* Ru(0001), with a full layer of H in fcc hollows, methoxo(methyl)bis(methylcyclopentadienyl)hafnium adsorbed, 1.01 nm² cell: optB88-vdW//r2SCAN+rVV10 (remark: not checked against measurements; crowded by its periodic images) energy of molecular adsorption, with negative values meaning bound -1.00 eV
* a-HfO₂ with 6.7 OH groups per nm² after chemisorption of Ru(DMBD)(CO)₃ as Ru(DMBD)(CO)₂* with loss of CO, H2 adsorbed, 1.19 nm² cell: optB88-vdW//r2SCAN+rVV10 (remark: not checked against measurements; one patch of a glass that a learned potential made; the precursor's own reaction is doubtful) energy of molecular adsorption, with negative values meaning bound -0.14 eV
* amorphous SiO2 with 4.1 OH per nm², H2O adsorbed on a full inhibitor layer of butyl(dimethylamino)dimethylsilane (bound by SiMe2(nBu)(NMe2) + H* → SiC6H15* + C2H7N; 2.1 per nm²), 1.45 nm² cell: optB88-vdW//r2SCAN+rVV10 (remark: r2SCAN+rVV10 missed its lab check on layers' densities and losses; one patch of a glass that a learned potential made; the slab has a lower form) energy of molecular adsorption, with negative values meaning bound -0.49 eV
* clean TiN(100) surface, MoCl5 adsorbed on a full inhibitor layer of diethyl sulfide (bound by Et2S → C2H5S* + C2H5*; 2.2 per nm²), 1.78 nm² cell: rev-vdW-DF2//r2SCAN+rVV10 (remark: not checked against measurements) energy of molecular adsorption, with negative values meaning bound -2.94 eV
* Cu(111) (clean surface), Co(CO)3(NO) adsorbed on a full inhibitor layer of butanethiol (bound by BuSH → C4H9S* + ½ H2; 6.1 per nm²), 1.48 nm² cell: rev-vdW-DF2//r2SCAN+rVV10 (remark: not checked against measurements) energy of molecular adsorption, with negative values meaning bound -0.29 eV
* W(110) (clean surface), tetrakis(dimethylamido)hafnium adsorbed on a full inhibitor layer of pinacolborane (bound by HBpin → BC6H12O2* + ½ H2; 2.7 per nm²), 1.48 nm² cell: r2SCAN+rVV10 (remark: not checked against measurements) energy of molecular adsorption, with negative values meaning bound -0.77 eV